1. SrNi2F6 (P-31m), (11-20) surface, 7.8 Å film: DFT (PBEsol) magnetization M 0.44 μB per atom
2. Fe5Pt4Pd (P2/m), (110) surface, 4.6 Å film: DFT (PBEsol) magnetization M 1.70 μB per atom
3. V₂TiO₅ (vanadium titanium oxide) (Cmcm), (001)-oriented surface, slab thickness = 9.7 Å: r²SCAN+D3(BJ)-ATM magnetization M 0.50 μB per atom
4. Mg₂NiO₃ (magnesium nickel oxide) (P3̄m1), (112̄0)-oriented surface, slab thickness = 4.5 Å: DFT (PBEsol) magnetization M 0.22 μB per atom
5. RbVBr₃ (rubidium vanadium bromide) (P6₃/mmc): OFR2 magnetization M 0.60 μB per atom
6. Pd₄Ni intermetallic, film, in (001) orientation,, thickness ≈ 9 Å, indexed as {100} in the underlying cubic cell, Au substituted for the outermost Pd: r2SCAN meta-GGA magnetization M 0.30 μB per atom
7. V₂FePt₆ intermetallic (P6̄2m), (101̄0)-oriented surface, slab thickness = 19.1 Å: r2SCAN meta-GGA (remark: not the ground state) magnetization M 0.53 μB per atom
8. Na₃CrO₄ (sodium chromium oxide), film, in (100) orientation,, approximately 10 Å thick, indexed in the ordered unit cell, with Se on the outermost O sites: HSE06 hybrid DFT magnetization M 0.12 μB per atom
9. Fe₈Sn intermetallic (I4/mmm), (001)-oriented surface, slab thickness = 3.6 Å: DFT-LDA magnetization M 2.33 μB per atom
10. NiYb intermetallic, film, in (010) orientation,, thickness ≈ 10 Å, Pt substituted for the outermost Ni: DFT (PBEsol) (remark: doubtful) magnetization M 0.08 μB per atom
11. CoNiCu6 (R3m), (11-20) surface, 3.7 Å film: DFT (PBEsol) magnetization M 0.30 μB per atom
12. CeCoGe₃ (cerium cobalt germanide), film, in (100) orientation,, thickness ≈ 11 Å, Y substituted for the outermost Ce: DFT (PBEsol) magnetization M 0.04 μB per atom
13. Nb₂CrFe₂Ru intermetallic (C2/m): r2SCAN meta-GGA (remark: doubtful) magnetization M 0.44 μB per atom
14. V₂MnPd₈ intermetallic, film, in (100) orientation,, approximately 13 Å thick, indexed in the ordered unit cell, with Au on the outermost Pd sites: r2SCAN meta-GGA magnetization M 0.83 μB per atom
15. ZrHf₂Ta₂Co intermetallic (I4̄m2): r2SCAN meta-GGA magnetization M 0.14 μB per atom
16. Rb2OsF6 (Fm-3m): HSE06 hybrid DFT magnetization M 0.22 μB per atom
17. ordered BaVNiAs₀.₅P₁.₅ (C2): DFT (PBEsol) magnetization M 0.19 μB per atom
18. Mn3Fe3PtCo (P4mm): DFT (PBEsol) (remark: doubtful) magnetization M 0.69 μB per atom
19. YCuMnTe₃ (yttrium copper manganese telluride) (Cmcm), two-dimensional crystal, 1 ML: DFT-LDA magnetization M 0.80 μB per atom
20. V₂FePt₃ intermetallic (Cmmm), (010)-oriented surface, slab thickness = 22.6 Å: DFT (PBEsol) (remark: not the ground state; doubtful) magnetization M 0.23 μB per atom
21. Cr₂Rh₃Zn intermetallic (P4/mmm), (110)-oriented surface, slab thickness = 8.5 Å: HSE06 hybrid DFT magnetization M 1.08 μB per atom
22. CmAs, film, in (001) orientation,, t ≈ 12 Å, Sn replacing the outermost Cm atoms: PBEsol+SOC magnetization M 1.63 μB per atom
23. ZrMnRh₂ intermetallic (Fm3̄m): HSE06 hybrid DFT magnetization M 1.26 μB per atom
24. FeCo₃Ga₂ intermetallic (P4/mmm): HSE06 hybrid DFT magnetization M 1.08 μB per atom
25. Zr₂VMnGe₂ (zirconium vanadium manganese germanide) (P4̄m2), (001)-oriented surface, slab thickness = 14.1 Å: DFT (PBEsol) magnetization M 0.31 μB per atom
26. RuCo2Ni2Al5 (Cm): r2SCAN meta-GGA magnetization M 0.20 μB per atom
27. Mn₂Fe₃Ni₂ intermetallic (C2/m), (100)-oriented surface, slab thickness = 4.9 Å: SCAN+rVV10 (remark: not the ground state) magnetization M 2.32 μB per atom
28. Fe₆ZrGe₄ (iron zirconium germanide) (R3̄m), (0001)-oriented surface, slab thickness = 13.1 Å: DFT-LDA (remark: not the ground state) magnetization M 1.38 μB per atom
29. Ti₆CoCu₅ intermetallic (C2/m), (001)-oriented surface, slab thickness = 18.9 Å: r2SCAN meta-GGA magnetization M 0.55 μB per atom
30. Al₂Co₂Ni₂CuAg (Cmmm): TM magnetization M 0.24 μB per atom
31. La₃CrO (lanthanum chromium oxide) (Pm3̄m): r2SCAN meta-GGA magnetization M 0.73 μB per atom
32. Co₃Cu₂ intermetallic (R3̄m): optB88-vdW magnetization M 0.92 μB per atom